A (2 1 0) slab of Al2MgSiN4 (No. 31) was studied in r2SCAN+rVV10, where its surface energy equals 2.53 J/m2. A (10-14) slab of Cu4BaP2 (No. 166) was studied in r²SCAN, where its surface energy equals 0.77 J/m2. Within r2SCAN+rVV10, a (1 0 2) slab of HgGeSe (No. 11) is found to have a surface energy of 0.38 J/m2. Within r²SCAN, a (1 0 3) slab of cadmium indium selenide (No. 121) is found to have a surface energy of 0.42 J/m2. Within r²SCAN, a (4 1 1) slab of Ni4Ti4Si7 (No. 139) (non-spin-polarized) is found to have a surface energy of 2.12 J/m2. A (0001) slab of Ga2Mg2SeS4 (No. 164) was studied in r2SCAN+rVV10, where its surface energy equals 0.13 J/m2. A (02-21) slab of Ni3Zn2SbO8 (No. 166) was studied in r²SCAN, where its surface energy equals 1.47 J/m2. Within r²SCAN, a (1 0 1) slab of Pt4SrAs6 (No. 15) (remark: may be polar) is found to have a surface energy of 1.28 J/m2. A (1 0 1) slab of Cu5S4 (No. 121) was studied in RPBE, where its surface energy equals 0.24 J/m2. Within r²SCAN, the (321) surface of Ca3Ir4Ge4 (I-43m) is found to have a surface energy of 1.38 J/m2. A (30-31) slab of Al2Pt3Sr (No. 191) was studied in r²SCAN, where its surface energy equals 1.45 J/m2. Within r²SCAN, a (1 1 0) slab of Ga2Ta3N (No. 213) is found to have a surface energy of 1.88 J/m2. Within r²SCAN, a (1 0 -1) slab of Ti5HfN5 (No. 8) is found to have a surface energy of 1.70 J/m2. Within r²SCAN, a (2 1 1) slab of NiSbSe (No. 198) (non-spin-polarized) is found to have a surface energy of 0.65 J/m2. The (323) surface of Ti5NbIr6 (Immm) was studied in r²SCAN, where its surface energy equals 2.65 J/m2. Within r2SCAN+rVV10, the (101) surface of orthorhombic InS (Pnnm) is found to have a surface energy of 0.47 J/m2.